Simulation summary

compound & space group & system & method & remark & result \\
\hline
bixbyite In2O3 & Ia-3 & Au substituting for In (site 1 of 2), 1 in 16 & r2SCAN & - & a-axis length 10.16 Å; mean dopant–neighbour distance over the 6 closest atoms 2.215 Å; relative change in volume per atom 0.182 % \\
MnPdO4 & - & Cl substituting for O (next to 2 Mn and 1 Pd) in a sheet, 1 in 24 & r2SCAN & not the ground state & a-axis length 2.973 Å; b 5.130 Å; vertical distance between the top and bottom atoms 2.664 Å; mean dopant–neighbour distance over the 3 closest atoms 2.418 Å; relative change in area per atom 1.425 % \\
Cs$_2$NpBr$_6$ & Fm-3m & Cl$_{Br}$ center, substitution level 1/24 & PBEsol & not the ground state; doubtful: the cells may be in different spin or electronic states, so their differences needn't come from the stated change & a-axis length 10.97 Å; relative change in volume per atom 0.245 % \\
RuCuAl$_4$ & P4/mmm & +0.75% biaxial strain in the (001) plane & PBEsol & - & a-axis length 4.138 Å; cell length c 5.731 Å \\
Ti6Ir7Al16 & Fm-3m & Mn substituting for Ir (site 1 of 2), 1 in 7 & r2SCAN & - & a-axis length 12.08 Å; mean dopant–neighbour distance over the 8 closest atoms 2.512 Å; relative change in volume per atom 0.067 % \\
BaRh2GaAs & I4mm & Sn substituting for Ga, 1 in 5 & r2SCAN & - & a-axis length 4.200 Å; cell length c 12.34 Å; mean dopant–neighbour distance over the 4 closest atoms 2.588 Å; relative change in volume per atom 1.929 % \\
SnHgAg2Te4 & I-42m & Cd substituting for Hg, sublattice concentration 1/4 & r2SCAN & - & a-axis length 6.513 Å; cell length c 12.86 Å; mean dopant–neighbour distance over the 4 closest atoms 2.873 Å; relative change in volume per atom -0.043 % \\
In$_3$AlAsSb$_3$ & Pmm2 & - & r2SCAN & - & a-axis length 4.466 Å; b 9.000 Å; cell length c 6.317 Å \\
Mg$_5$SSe$_4$ & Immm & Sb$_{S}$ center, substitution level 1/7 & HSE06 & - & a-axis length 3.862 Å; b 5.437 Å; cell length c 19.13 Å; mean dopant–neighbour distance over the 6 closest atoms 2.856 Å; relative change in volume per atom 1.341 % \\
Ga$_3$N$_2$P & Cm & Sb$_{N}$ center (site 3 of 4), substitution level 1/12 & r2SCAN & - & a-axis length 12.89 Å; b 3.475 Å; cell length c 8.213 Å; mean dopant–neighbour distance over the 4 closest atoms 2.459 Å; relative change in volume per atom 6.034 % \\
NbWMoCo$_5$ & Amm2 & - & r2SCAN & - & a-axis length 4.237 Å; b 5.257 Å; cell length c 9.007 Å \\
Ca$_4$Cu & Cc & Zn$_{Cu}$ center, substitution level 1/6 & r2SCAN & - & a-axis length 9.682 Å; b 9.687 Å; cell length c 7.391 Å; mean dopant–neighbour distance over the 8 closest atoms 3.224 Å; relative change in volume per atom 0.773 % \\
Y$_8$CP$_3$S$_4$ & R-3m & La$_{Y}$ center (next to 1 C, 2 P and 3 S), substitution level 1/16 & r2SCAN & - & a-axis length 7.868 Å; cell length c 19.38 Å; mean dopant–neighbour distance over the 6 closest atoms 2.867 Å; relative change in volume per atom 1.354 % \\
TiRhZn & P-3m1 & - & r2SCAN & - & a-axis length 4.360 Å; cell length c 5.254 Å \\
La2Pt3AgGe4 & C222 & Ga substituting for Ge (site 3 of 3), 1 in 12 & r2SCAN & - & a-axis length 6.257 Å; b 6.274 Å; cell length c 10.09 Å; mean dopant–neighbour distance over the 5 closest atoms 2.580 Å; relative change in volume per atom 0.066 % \\
Ga$_2$Al$_2$AsSb$_3$ & Pm & Te$_{As}$ center (next to 1 Al and 3 Ga), substitution level 1/4 & r2SCAN & - & a-axis length 8.732 Å; b 4.303 Å; cell length c 11.99 Å; mean dopant–neighbour distance over the 4 closest atoms 2.761 Å; relative change in volume per atom 2.305 % \\
SrNiAl$_2$ & R3m & Ag$_{Ni}$ center, 7.69% Ag-doped & r2SCAN & - & a-axis length 4.262 Å; cell length c 17.08 Å; mean dopant–neighbour distance over the 6 closest atoms 2.639 Å; relative change in volume per atom 0.982 % \\
cobalt distannide & I4/mcm & Ta$_{Co}$ center, substitution level 1/8 & r2SCAN & - & a-axis length 6.424 Å; cell length c 5.421 Å; mean dopant–neighbour distance over the 10 closest atoms 2.810 Å; relative change in volume per atom 3.479 % \\
Pd$_3$AgS$_4$ & P4$_2$/m & Se$_{S}$ center, substitution level 1/16 & r2SCAN & - & a-axis length 6.682 Å; cell length c 6.620 Å; mean dopant–neighbour distance over the 4 closest atoms 2.474 Å; relative change in volume per atom 0.902 % \\
SnGe$_6$Si & Pm & - & r2SCAN & - & a-axis length 7.059 Å; b 4.062 Å; cell length c 7.073 Å \\
Sc$_2$Pd$_2$Sn & R-3m & - & r2SCAN & - & a-axis length 4.619 Å; cell length c 14.87 Å; mass per unit volume 7.643 g/cm^3; ⟨d$_{NN}$⟩ 2.769 Å; shortest nearest-neighbor distance 2.740 Å \\
bismuth oxytelluride & I4/mmm & In$_{Bi}$ center, 25% In-doped & r2SCAN & - & a-axis length 3.926 Å; cell length c 12.84 Å; mean dopant–neighbour distance over the 4 closest atoms 2.272 Å; relative change in volume per atom -2.762 % \\
In$_4$Ga$_2$P$_5$As & Cm & - & r2SCAN & - & a-axis length 13.53 Å; b 4.081 Å; cell length c 11.63 Å \\
GdTl$_9$Te$_6$ & I4/m & Hg$_{Tl}$ center (9-fold site), substitution level 1/18 & PBEsol & - & a-axis length 8.731 Å; cell length c 13.04 Å; mean dopant–neighbour distance over the 9 closest atoms 3.417 Å; relative change in volume per atom -1.070 % \\